Calculated properties

## molybdenum monophosphide (MoP) (P3m1), neutral boron interstitial defect (B_{i}), 36-atom cell, P-rich
PET-OMat-S (machine-learned potential) results
defect formation energy: 2.39 eV

## AuCuSn2 (P-3m1), (10-10)-oriented surface, 3.7 Å film
DFT (PBE) results
work function: 4.32 eV

## Co3Pd2 (I4/mmm)
MEAM (force field) results
K0: 258 GPa

## ScVSi4, (110) film, about 8 Å thick (on the ordered crystal's own axes), with Y for the outermost Sc
DFT-LDA results
remark: doubtful: the cells may differ in a second way, such as a distortion that only some of them made, so their differences needn't come from the stated change
N(E) within ~0.2 eV of EF: 0.753 states/eV per atom
maximum local spin moment: 0.000 μB

## CoPdAs (Pnma)
DFT (PBE) results
N(E) within ~0.4 eV of EF: 0.486 states/eV per atom

## TiWAl4 (Fdd2)
PBEsol+SOC results
computed energy band gap: 0.00 eV

## Ta3Nb5N8 (Pm), niobium-site lead (Pb_{Nb}) (site 5 of 5), 10% Pb
DFT (PBEsol) results
N(E) within ~0.4 eV of EF: 0.225 states/eV per atom

## Cd2HgTe3 (Pm)
r2SCAN meta-GGA results
cell parameter a: 8.038 Å
lattice parameter b: 4.645 Å
unit-cell edge length c: 11.37 Å

## hcp Mg (P63/mmc), Li substituting for Mg, 1 in 36
DFT (PBEsol) results
remark: doubtful
energy of substitution: -0.09 eV

## In2Al2P3As (P1), neutral missing arsenic atom (V_{As}), under +0.5% of biaxial strain in the (001) plane (on the ordered crystal's own axes), 32-atom cell
HSE06@PBE results
remark: doubtful
computed ε(lowest unoccupied) − ε(highest occupied): 0.489 eV

## scheelite zirconium orthogermanate, (001)-oriented surface, 5.3 Å film
BLYP results
VBM depth below vacuum: 7.26 eV

## CdZnSeTe (Cm), neutral missing selenium atom (V_{Se}) (next to 3 Cd and 1 Zn), 24-atom cell, from the pure elements
DFT (PBEsol) results
defect formation energy: 2.59 eV

## Fe2CoNi (Cmcm), (001)-oriented surface, 6.2 Å film
DFT (PBEsol) results
N(E) within ~0.2 eV of EF: 0.928 states/eV per atom
spin polarisation near the Fermi level: -62.01 %
maximum local spin moment: 2.924 μB

## indium metal (In), slab model of the (111) surface, about 10 Å thick, with Mg for the outermost In
DFT-LDA results
work function: 4.26 eV

## NiPd3GeSi3 (Pm)
r2SCAN meta-GGA results
remark: doubtful: it includes the strain energy of another functional's geometry
formation energy referenced to the Pm phases of Ni4GeSi3 and Pd4GeSi3: 21.03 meV atom⁻¹

## bismuth antimonide (BiSb) (R3m), (11-20)-oriented surface, 6.7 Å film
WC results
computed lowest direct band-gap energy E_dir: 0.340 eV

## CaPbF4 (P2_1/m)
DFT (PBEsol) results
unit-cell edge length c: 7.282 Å
β angle of the conventional unit cell: 93.79 deg

## BaCdAsF (P4/nmm), (100) surface, 4.4 Å film
PBE0@PBE results
computed energy band gap: 2.10 eV

## In2Ga (I4/mmm)
r2SCAN+D3(BJ) results
remark: doubtful: it includes the strain energy of another functional's geometry
formation energy per atom: 0.06 eV/atom

## ZnIn2 (I4/mcm), (101) surface, 4.3 Å film
DFT-LDA results
remark: doubtful: it includes the strain energy of another functional's geometry
surface formation energy: 0.77 J/m^2

## Li3SrGaTe4 (P-43m), neutral gallium antisite on the tellurium site (Ga_{Te}), 36-atom cell
HSE06+D3(BJ) results
computed ε(lowest unoccupied) − ε(highest occupied): 0.000 eV
maximum local spin moment: 0.072 μB

## MgRuN2 (R3m), neutral missing magnesium atom (V_{Mg}), 28-atom cell
r2SCAN meta-GGA results
average outward displacement of the defect's nearest neighbors: 0.034 Å
largest atomic shift in the host crystal: 0.297 Å

## NbMo3Te8 (Pm)
PBE+D3(BJ) results
N(E) within ~0.4 eV of EF: 0.348 states/eV per atom

## δ-molybdenum mononitride (P6_3mc), neutral missing molybdenum atom (V_{Mo}) (site 2 of 2), 32-atom cell, N-rich
SevenNet-l3i5 (machine-learned potential) results
defect formation energy: 0.30 eV

## Li2AuNiO4 (I-4m2)
DFT (PBE) results
V/N: 9.9 Å³/atom

## HfZrCN (R3m), neutral hydrogen interstitial defect (H_{i}), 28-atom cell
r2SCAN+rVV10 results
N(E) within ~0.4 eV of EF: 0.211 states/eV per atom

## PtNi3Si4 (Pm)
DFT (PBE) results
N(E) within ~0.4 eV of EF: 0.297 states/eV per atom

## TiMoN (Imma)
DFT (PBEsol) results
N(E) within ~0.2 eV of EF: 0.605 states/eV per atom

## inverse spinel MgGa2O4 (Imma), Ti substituting for Ga (6-fold site), 1 in 8
DFT (PBEsol) results
energy of substitution: -2.10 eV

## AlBN2, slab model of the (010) surface, about 10 Å thick (on the ordered crystal's own axes), with In for the outermost Al
r2SCAN meta-GGA results
work function: 4.21 eV

## Cd3Zn2S5 (Cm), (010) surface, 6.0 Å film
DFT (PBE) results
surface formation energy: 0.39 J/m^2

## BN (Fmm2), sheet, 4 layers
rev-vdW-DF2 results
cleavage energy Ecl: 0.37 J/m^2